crystal  case  theory  remark  result
polar Pca2_1 Hf0.5Zr0.5O2(001) slab between the (110) faces of two molybdenum electrodes shorted together  8 cation planes thick, ordered alloy, bcc Mo strained to fit the film, abrupt single-domain model, polarization counted from cubic fluorite, with Zr in place of all the outermost cations at its top interface, polarized away from the top interface, at the interface that the polarization points away from  r²SCAN+rVV10  not checked against measurements  number of contacts from film O to electrode Mo, normalized by interface area 17.7 per nm²; min. contact length (film O to electrode Mo) 2.06 Å; average length of interfacial contacts between O atoms of the film and Mo atoms of the electrode 2.16 Å; number of contacts from film Zr to electrode Mo, normalized by interface area 27.8 per nm²; min. contact length (film Zr to electrode Mo) 2.99 Å; average length of interfacial contacts between Zr atoms of the film and Mo atoms of the electrode 3.41 Å
Mo(110)/w-Zn0.67Mg0.33O(0001)/Mo(110) capacitor in short circuit  8 cation planes thick, ordered alloy with zigzag chains of the rarer cation, bcc Mo strained to fit the film, single domain, at the interface that the polarization points toward  r²SCAN+rVV10  not checked against measurements; the electrode is strained by up to 5.3%; an interface reacted; the film reconstructed here  number of contacts from film O to electrode Mo, normalized by interface area 3.7 per nm²; min. contact length (film O to electrode Mo) 2.03 Å; average length of interfacial contacts between O atoms of the film and Mo atoms of the electrode 2.07 Å; number of contacts from film Zn to electrode Mo, normalized by interface area 22.0 per nm²; min. contact length (film Zn to electrode Mo) 2.65 Å; average length of interfacial contacts between Zn atoms of the film and Mo atoms of the electrode 2.95 Å